Calculated properties

At the HSEsol level, Na3Li(SO4)2·6H2O (R3c) shows an incompressibility of 33 GPa.